Computed values

With GGA-PBE, we obtain for a thin (001)-oriented layer of MoTi (slab thickness ca. 10 Å, Miller indices {211} in the underlying cubic lattice, Al substitution at the outermost Ti positions) a work function φ of 4.4 eV.
With DFT-LDA, we obtain for Ru (Fm-3m) a cell length a of 3.738 Å, a mass density of 12.85 g cm⁻³, an average distance from each atom to its closest neighbor of 2.643 Å and a smallest interatomic separation of 2.643 Å. Experiment gives Ru (P63/mmc) a density of 12370 kg/m³ (293 K).
Calculations on the (100) surface of theta-Al2O3 (C2/m) (22.7 Å film) with DFT-LDA yield an average distance from each atom to its closest neighbor of 1.778 Å, a separation of the film's two opposite outermost atomic planes of 20.91 Å and a smallest interatomic separation of 1.741 Å.
Calculations on a freestanding sheet of PtSe₈Sn₂Zr (P2/m) (1-layer-thick film) with r2SCAN+D3(BJ) yield a theoretical E_g^dir of 0.677 eV.
Calculations on a freestanding sheet of PtS₂Se₂Sn (C2/m) (1-layer-thick film) with r2SCAN meta-GGA yield a valence band maximum below the vacuum level of 6.3 eV.
Calculations on a freestanding sheet of carbon (R3̄m) (1-layer-thick film) with PBE+D2 yield a cleaving energy of 0.3 J/m2.
Calculations on Co₂GeNi₂Si₃V₄ (Fmm2) with r2SCAN meta-GGA (remark: doubtful) yield an electronic DOS in a window of about ±0.4 eV centered on the Fermi energy of 0.515 states/eV per atom and a spin polarization near E_F of 77.84 %.
With PBE+D3(BJ), we obtain for a neutral Bi-on-Sb antisite (site 3 of 3) in BiSb3Te6 (Cm) (30-atom cell) a mean outward displacement of first-shell atoms from the defect site of 0.050 Å and a maximum change in position of a host atom of 0.067 Å.